First-principles data

We ran DFT (r2SCAN) on a Zn atom (bonded to 4 O; 3.98 Å from the defect) at an O vacancy holding one H (charge +1; as H on metal; the missing O was bonded to 2 In and 1 Zn; nearest metals Zn at 1.9 Å, In at 2.2 Å, In at 2.6 Å, Zn at 2.7 Å and In at 3.3 Å) in amorphous In-Zn oxide (In:Zn = 5:1) (remark: such values missed their lab check; a learned potential made the glass; includes a lasting rearrangement of the glass; the sign means little, as η is near 1) and found that its quadrupole coupling C_Q of ⁶⁷Zn is -24.3 MHz and its field-gradient asymmetry η is 0.90.